According to RPBE-D3//r2SCAN+rVV10, SiF4 on amorphous InGaZnO4 with 6.9 OH/nm² (molecular adsorption, coverage 0.86 nm⁻²) (remark: not checked against measurements; one small patch, and a learned potential made the glass; the surface is metastable, as it has a lower form; a bond of the surface opens) has an adsorption energy (negative if bound) of -0.77 eV.

At the rev-vdW-DF2//r2SCAN+rVV10 level, fluorinated wz-ZnO(10-10) (11.9 F/nm²) with adsorbed N2 (molecular adsorption, coverage 0.75 nm⁻²) (remark: not checked against measurements; the surface is metastable, as it has a lower form) shows an adsorption energy (negative if bound) of -0.12 eV.

At the RPBE//rev-vdW-DF2 level, Ni(EtCp)2 adsorbed on Al/Ni-terminated NiAl(110) (remark: the same calculation in rev-vdW-DF2 missed its lab check) shows an adsorption energy E_ads (negative = bound) of 0.18 eV and an E_form (ref. Ni(s), CH4(g), H2(g)) of 17.18 eV.

According to HSE06-D3//r2SCAN+rVV10, CHF3 on fluorinated α-Al2O3(0001) with 15.3 bridging F/nm² (molecular adsorption, coverage 0.73 nm⁻²) (remark: not checked against measurements) has an adsorption energy (negative if bound) of -0.19 eV.

According to rev-vdW-DF2, Hf(NMe2)4* on bare Mo(110) (molecular adsorption, coverage 0.89 nm⁻²) (remark: the same calculation in r2SCAN+rVV10 missed its lab check) has an adsorption energy (negative if bound) of -3.26 eV.

At the r2SCAN+rVV10 level, B2H6 adsorbed on bare NiSi(010), in the setting Pnma, whose b is the shortest axis (coverage 0.89 per nm², intact) (remark: not checked against measurements; the thin slab distorts; the surface is metastable, as it has a lower form; at best metastable, as a reacted form is lower in r2SCAN+rVV10; a bond of the surface opens) shows an adsorption energy (negative if bound) of -0.86 eV.

At the RPBE-D3//r2SCAN+rVV10 level, hexafluorobutadiene adsorbed on bare Ge(100), with buckled dimers (p(2×2)) (molecular adsorption, coverage 0.78 nm⁻²) (remark: the same calculation in r2SCAN+rVV10 missed its lab check) shows an adsorption energy (negative if bound) of -1.46 eV.

At the rev-vdW-DF2//r2SCAN+rVV10 level, CO adsorbed on silanol-terminated α-cristobalite SiO2(101), 4.9 single (non-geminal) silanols per nm² (molecular adsorption, coverage 0.61 nm⁻²) (remark: the same calculation in r2SCAN+rVV10 missed its lab check) shows an adsorption energy (negative if bound) of -0.19 eV.

At the RPA+rSE@PBEsol//r2SCAN+rVV10 level, SiMe3Cl adsorbed on hydroxylated monoclinic HfO2(-111), with 2.3 terminal OH, 2.3 bridging OH and 2.3 H2O per nm² (molecular adsorption, coverage 0.76 nm⁻²) (remark: not checked against measurements) shows an adsorption energy (negative if bound) of -0.64 eV.

At the rev-vdW-DF2 level, GaCl3 on bare CoSi2(111) terminated by a Si-Co-Si trilayer (molecular adsorption, coverage 0.91 nm⁻²) (remark: not checked against measurements; partly dissociated, with a bond stretched by over 18%; counts from the monomer, though the vapour can be largely dimers; at best metastable, as a reacted form is lower in r2SCAN+rVV10) shows an adsorption energy (negative if bound) of -1.99 eV.

At the ωB97M-V//r2SCAN+rVV10 level, HCl adsorbed on fluorinated rutile TiO2(110), with 5.2 terminal F and 5.2 bridging F per nm² (coverage 0.87 per nm², intact) (remark: not checked against measurements; depends on the slab's thickness; the surface is metastable, as it has a lower form) shows an adsorption energy (negative if bound) of -0.21 eV.

According to HSE06-D3//r2SCAN+rVV10, PhSH adsorbed on Si(100)-(2×1), with one Cl on each dimer atom (molecular adsorption, coverage 0.85 nm⁻²) (remark: not checked against measurements) has an adsorption energy (negative if bound) of -0.43 eV.

At the RPBE-D3//r2SCAN+rVV10 level, HF adsorbed on GaN(10-10), with one F on each top Ga and one H on each top N (coverage 1.01 per nm², intact) (remark: not checked against measurements) shows an adsorption energy (negative if bound) of -0.45 eV.

According to rev-vdW-DF2, H2 on Zn/Ir(111) at an Zn precoverage of 15.5 atoms/nm² (lateral cell area: 1.03 nm²) (remark: this method missed its lab check on clean surfaces) has an adsorption energy E_ads (negative = bound) of -0.03 eV and an adsorption energy difference from the bare surface (positive if weaker) of 0.01 eV.

At the RPBE-D3//r2SCAN+rVV10 level, F2 adsorbed at the fluorinated (-111) face of monoclinic ZrO2, 18.0 F per square nanometre (molecular adsorption, coverage 0.75 nm⁻²) (remark: not checked against measurements; the surface is metastable, as it has a lower form; at best metastable, as a reacted form is lower in r2SCAN+rVV10) shows an adsorption energy (negative if bound) of -0.04 eV.

At the r2SCAN+rVV10//rev-vdW-DF2 level, Cu(111) with adsorbed CH3I (remark: the same calculation in rev-vdW-DF2 missed its lab check) shows an adsorption energy E_ads (negative = bound) of -0.76 eV and a formation energy relative to CH4(g), HI(g) and H2(g) of -0.03 eV.